DFT results

We ran HISS on Sr2Cu [I4/mcm, tetragonal] and found that its density of states within about 0.2 eV of the Fermi level is 0.667 states/eV per atom.
When the (11-20) surface plane of ordered Zr0.5Ti0.5As [R3m, rhombohedral] (d_slab = 7.3 Å) is calculated with DFT-PBEsol, the surface energy is 1.59 J/m².
We ran PBEsol+DMFT on a (001) surface slab of YMnGe (~14 Å thick, indexed on the ordered crystal's axes, outermost Y replaced by Ga) and found that its largest lasting moment of a d shell in the paramagnet is 2.528 μB and its largest instantaneous moment of a d shell is 2.978 μB.
We ran DFT-r2SCAN on the (100) surface plane of RhPt2Cu8 [C2/m, monoclinic] (d_slab = 12.7 Å) and found that its density of states within about 0.2 eV of the Fermi level is 0.466 states/eV per atom.
We ran DFT (LDA) on a neutral titanium vacancy (V_{Ti}) in TiTaNbIr [F-43m, cubic] (supercell size: 32 atoms, reference: pure elements) (remark: doubtful: it includes the strain energy of another functional's geometry) and found that its formation energy is 4.23 eV.
We ran DFT-r2SCAN on a neutral cobalt vacancy (V_{Co}) in Mn2CoSi [I4/mmm, tetragonal] (32-atom supercell) and found that its spin polarisation near the Fermi level is -3.99 % and its largest spin moment on one atom is 3.095 μB.
We ran DFT (LDA) on HfZrTiNi4P4 [Pm, monoclinic] (remark: doubtful: the average over energy may be far from the value at the Fermi level itself, and can even change the other way) and found that its density of states within about 0.4 eV of the Fermi level is 0.400 states/eV per atom.
We ran PBEsol+DMFT on the (010) surface plane of Ba2MnB2O6 [C2/m, monoclinic] (d_slab = 8.0 Å) (remark: not the ground state) and found that its largest lasting moment of a d shell in the paramagnet is 4.860 μB and its largest instantaneous moment of a d shell is 4.874 μB.
We ran MACE-MPA-0 (machine-learned potential) on Ta3Ru4Al [P4/mmm, tetragonal] and found that its shear modulus (Hill average) is 60.38 GPa, its Young's modulus (Hill average) is 167.2 GPa, its elastic constant C11 is 321.8 GPa, its elastic constant C12 is 206.6 GPa, its elastic constant C13 is 220.5 GPa and its elastic constant C33 is 250.2 GPa.
When ZrRhZnIn [F-43m] is calculated with SevenNet-l3i5 (machine-learned potential) (remark: without LO-TO splitting), the highest zone-center phonon is 147 cm⁻¹.
When In4P2AsSb [P3m1, trigonal] is calculated with PET-OMat-S+D3(BJ) (machine-learned potential), the lowest optical phonon at the zone centre (negative if imaginary) is 17.11 cm⁻¹.
When Nb5W3 [Cmmm, orthorhombic] is calculated with DFT-PBEsol, the bulk modulus is 230 GPa.
When a substitutional chlorine impurity at the sulfur site (Cl_{S}) in TlCuS [P4/nmm, tetragonal] (1 out of 8) is calculated with DFT (LDA), the calculated gap between filled and empty levels is 0.000 eV.
We ran DFT-PBEsol on Mg3MoN4 [C2/m, monoclinic] and found that its formation energy is -0.85 eV per atom.
We ran r²SCAN+rVV10 on the (010) surface plane of Co2V2O7 [C2/m, monoclinic] (d_slab = 4.2 Å) and found that its calculated band gap is 1.11 eV.
We ran DFT-r2SCAN on a neutral selenium-on-aluminum antisite (Se_{Al}) in AgAlSe2 [R-3m, rhombohedral] (supercell size: 28 atoms, reference: pure elements) and found that its formation energy is 4.34 eV.
We ran PET-OMAD-S (machine-learned potential) on SrY4Pt4 [C2/m, monoclinic] and found that its bulk modulus is 63 GPa.
When a neutral Ge interstitial in SnGe11 [C222] (24-atom cell, Sn-rich) is calculated with DFT-HSE06 (remark: doubtful: it includes the strain energy of another functional's geometry), the formation energy is 3.97 eV.
When the (11-20) surface plane of NaLuSe2 [R-3m, rhombohedral] (d_slab = 8.0 Å) is calculated with DFT-HSE06, the electron affinity is 2.50 eV.
When Y2Lu2S3O4 [Amm2, orthorhombic] is calculated with DFT-r2SCAN, the hole mass (harmonic mean over directions) is 0.872 m_e and the energy of mixing from Y4S3O4 and Lu4S3O4 in the Amm2 structure is -2.583 meV/atom.
When Al2Ga4P5As [P1, triclinic] is calculated with DFT-PBEsol, the hole mass (harmonic mean over directions) is 0.236 m_e, the shear modulus (Hill average) is 48.81 GPa, the Young's modulus (Hill average) is 122.4 GPa, the highest zone-centre vibration of the computed cell is 440.9 cm⁻¹, the energy of mixing from Ga6P5As and Al6P5As in the C2 structure is 4.754 meV/atom and the Poisson's ratio (Hill average) is 0.254.
We ran PBEsol+DMFT on a neutral titanium-on-magnesium antisite (Ti_{Mg}) in MgTiFe4 [F-43m, cubic] (24-atom supercell) and found that its largest lasting moment of a d shell in the paramagnet is 1.152 μB and its largest instantaneous moment of a d shell is 2.086 μB.
We ran OFR2 on a neutral hafnium vacancy (V_{Hf}) (15-fold site) in Hf5Mo5Ge6 [P321, trigonal] (supercell size: 32 atoms, reference: pure elements) (remark: doubtful: it includes the strain energy of another functional's geometry) and found that its formation energy is 2.54 eV.
We ran r²SCAN+SOC on the (010) surface plane of V3Mo [Cmcm, orthorhombic] (d_slab = 8.4 Å) and found that its surface energy is 2.72 J/m².
We ran DFT-HSE06 on the (0001) surface plane of Rh2Pd [P-3m1, trigonal] (d_slab = 19.8 Å) and found that its work function is 5.08 eV.
We ran optB86b-vdW on a (110) surface slab of TiRuRhZn (thickness ≈ 8 Å, Ir substituted for the outermost Rh) and found that its work function is 4.85 eV.
We ran optB88-vdW on a neutral Ta vacancy (site 1 of 2) in Ta3RuSe8 [Cm] (24-atom cell, from the pure elements) (remark: doubtful: it includes the strain energy of another functional's geometry) and found that its formation energy is 4.67 eV.
When Ag2AuVS4 [I-42m, tetragonal] is calculated with DFT-HSE06 (remark: doubtful: it includes the strain energy of another functional's geometry), the formation energy is -0.36 eV per atom.
We ran r²SCAN+D3(BJ) on Sb substituting for Se (site 1 of 2) in Cd4SSe3 [Pmn21] (1 in 12) (remark: doubtful: it includes the strain energy of another functional's geometry) and found that its substitution energy is 2.54 eV.
We ran r²SCAN+D3(BJ) on a nanosheet of Li2H6PtO6 [P-3, trigonal] (layer number N = 1) and found that its cleavage energy is 0.88 J/m².
When BaSrTe2 [R3m] is calculated with DFT-PBEsol, the formation energy is -1.71 eV per atom.
When a neutral In vacancy (10-fold site) in PtIn5 [I4/mcm] (24-atom cell) is calculated with DFT-r2SCAN (remark: doubtful), the density of states within about 0.4 eV of the Fermi level is 0.377 states/eV per atom.